With r2SCAN+rVV10, we obtain for amorphous SiBPLiOx (Si:B:P:Li = 56:25:10:9) (remark: a learned potential made the glass; the cells have voids; this method failed its lab check; its conductivities tend to be low) a k_AF (T = 300 K) of 0.806 W/(m·K) and a thermal diffusivity coefficient at room temperature of 0.465 mm²/s.
With r2SCAN+rVV10, we obtain for amorphous B₀.₇₆₈C₀.₀₈₅N₀.₁₄₆:H (18 at.% H, ρ = 1.759 g/cm³) (remark: a learned potential made the glass; this method failed its lab check; its conductivities tend to be low) a k_AF (T = 300 K) of 0.998 W/(m·K) and a thermal diffusivity coefficient at room temperature of 0.511 mm²/s.
Calculations on amorphous Al-Ca-B-O-N (cation ratio Al:Ca:B = 65:19:16, N/(N+O) = 0.05) with r2SCAN+rVV10 (remark: a learned potential made the glass; this method failed its lab check; its conductivities tend to be low) yield a k_AF (T = 300 K) of 1.09 W/(m·K) and a thermal diffusivity coefficient at room temperature of 0.483 mm²/s.
Calculations on amorphous Ge–P–Te–Se (10 at.% Ge, 5 at.% P, 7 at.% Te and 78 at.% Se) with r2SCAN+rVV10 (remark: a learned potential made the glass; this method failed its lab check; its conductivities tend to be low) yield a k_AF (T = 300 K) of 0.127 W/(m·K) and a thermal diffusivity coefficient at room temperature of 0.0997 mm²/s.
Calculations on amorphous indium zinc tin oxide (In₀.₃₆Zn₀.₃₆Sn₀.₂₈O₁.₄₆) with r2SCAN+rVV10 (remark: a learned potential made the glass; this method failed its lab check; its conductivities tend to be low) yield a k_AF (T = 300 K) of 0.777 W/(m·K) and a thermal diffusivity coefficient at room temperature of 0.306 mm²/s.
Calculations on amorphous SiAlLaOx (Si:Al:La = 37:33:30) with r2SCAN+rVV10 (remark: a learned potential made the glass; this method failed its lab check; its conductivities tend to be low) yield a k_AF (T = 300 K) of 0.720 W/(m·K) and a thermal diffusivity coefficient at room temperature of 0.353 mm²/s.
With r2SCAN+rVV10, we obtain for amorphous Ga52Ge28Si20 oxide (remark: a learned potential made the glass; this method failed its lab check; its conductivities tend to be low) a k_AF (T = 300 K) of 0.672 W/(m·K) and a thermal diffusivity coefficient at room temperature of 0.312 mm²/s.
Calculations on amorphous Si-Al-Ca-O-N (cation ratio Si:Al:Ca = 65:30:5, N/(N+O) = 0.52) with r2SCAN+rVV10 (remark: a learned potential made the glass; this method failed its lab check; its conductivities tend to be low) yield a k_AF (T = 300 K) of 1.22 W/(m·K) and a thermal diffusivity coefficient at room temperature of 0.581 mm²/s.
With r2SCAN+rVV10, we obtain for amorphous InHfSiOx (In:Hf:Si = 64:19:17) (remark: a learned potential made the glass; this method failed its lab check; its conductivities tend to be low) a k_AF (T = 300 K) of 0.697 W/(m·K) and a thermal diffusivity coefficient at room temperature of 0.294 mm²/s.
With r2SCAN+rVV10, we obtain for amorphous Ba45Te55 oxide (remark: a learned potential made the glass; this method failed its lab check; its conductivities tend to be low) a k_AF (T = 300 K) of 0.369 W/(m·K) and a thermal diffusivity coefficient at room temperature of 0.211 mm²/s.
Calculations on amorphous TiHfPbOx (Ti:Hf:Pb = 61:31:8) with r2SCAN+rVV10 (remark: a learned potential made the glass; this method failed its lab check; its conductivities tend to be low) yield a k_AF (T = 300 K) of 0.899 W/(m·K) and a thermal diffusivity coefficient at room temperature of 0.352 mm²/s.
With r2SCAN+rVV10, we obtain for amorphous Ge–As–Te–Se (34 at.% Ge, 30 at.% As, 22 at.% Te and 14 at.% Se) (remark: a learned potential made the glass; this method failed its lab check; its conductivities tend to be low) a k_AF (T = 300 K) of 0.166 W/(m·K) and a thermal diffusivity coefficient at room temperature of 0.118 mm²/s.
With r2SCAN+rVV10, we obtain for amorphous Hf-Al-O-N (cation ratio Hf:Al = 51:49, N/(N+O) = 0.34) (remark: a learned potential made the glass; this method failed its lab check; its conductivities tend to be low) a k_AF (T = 300 K) of 0.819 W/(m·K) and a thermal diffusivity coefficient at room temperature of 0.334 mm²/s.
Calculations on amorphous In-W-O (cation ratio In:W = 80:20) with r2SCAN+rVV10 (remark: a learned potential made the glass; this method failed its lab check; its conductivities tend to be low) yield a k_AF (T = 300 K) of 0.655 W/(m·K) and a thermal diffusivity coefficient at room temperature of 0.279 mm²/s.
Calculations on amorphous AlSiBaOx (Al:Si:Ba = 72:22:6) with r2SCAN+rVV10 (remark: a learned potential made the glass; this method failed its lab check; its conductivities tend to be low) yield a k_AF (T = 300 K) of 1.11 W/(m·K) and a thermal diffusivity coefficient at room temperature of 0.510 mm²/s.
With r2SCAN+rVV10, we obtain for amorphous AlHfNbOx (Al:Hf:Nb = 68:20:12) (remark: a learned potential made the glass; this method failed its lab check; its conductivities tend to be low) a k_AF (T = 300 K) of 1.11 W/(m·K) and a thermal diffusivity coefficient at room temperature of 0.437 mm²/s.